Simulation summary

Mn-decorated Σ5 (210)[001] symmetric tilt GB in face-centred cubic Ir, occupying Ir lattice sites, 1.21 solutes per nm² by r2SCAN meta-GGA => closest Mn-Ir approach 2.82 Å, q_Bader(Mn solute) 1.04 e, normal expansion relative to the clean grain boundary 0.01 Å, local magnetic moment on the Mn solute 3.95 Bohr magnetons
a-Ga-Zn-O (cation ratio Ga:Zn = 1:5), Zn atom (bonded to 4 O; 4.00 Å from the defect) at an O vacancy holding one H (charge +1; as H on metal; the missing O was bonded to 1 Ga and 3 Zn; nearest metals Zn at 1.5 Å, Zn at 2.1 Å, Zn at 2.1 Å, Ga at 2.4 Å and Zn at 3.4 Å) by LAK on r2SCAN geometries (remark: such values missed their lab check; a learned potential made the glass) => C_Q(⁶⁷Zn) 30.8 MHz